Compound & Case & Functional & Remark & Result \\
\hline
pristine surface of amorphous InGaZnO$_4$ & F atom (in a molecule with no bond to the surface; bonded to Cl; 2.0 Å above the adsorbate-free surface's top heavy atom) of intact adsorbed ClF3, adsorbate coverage of 0.86 per nm² & r²SCAN on r²SCAN+rVV10 geometries & one small patch, and a learned potential made the glass; partly dissociated, with a bond stretched by over 18%; at best metastable, as a reacted form is lower & Bader charge of F (ground state) -0.40 e \\
a-Al$_2$O$_3$ (7.2 OH/nm²) & reaction MoCl5 → MoCl4* + Cl* at a full inhibitor layer of methanethiol (bound by MeSH + OH* → CH3S* + H2O; 4.5 per nm²), cell footprint 1.11 nm² & r²SCAN+rVV10 & not checked against measurements; from a constrained structure, not a true saddle; one patch of a glass that a learned potential made; the slab has a lower form & transition-state energy (relative to the separated reactants) 0.40 eV; activation barrier (from the adsorbed state) 1.94 eV; shift of the transition-state energy by the inhibitor (inhibited less uninhibited surface, each at its best site) 2.17 eV \\
Cu at a Σ3(110) twist GB in bcc Mo & 1 solute atom per 0.84 nm² & DFT-r2SCAN & this method missed its lab check & segregation energy from a substitutional site in bulk Mo (negative if bound) (most stable site) -0.29 eV \\
TiO$_2$:Hf (rutile, 6 Hf_Ti in 8 f.u.) & single SQS, zero stress, space group Cm & DFT-PBEsol & not checked against measurements & calculated band gap 2.7 eV \\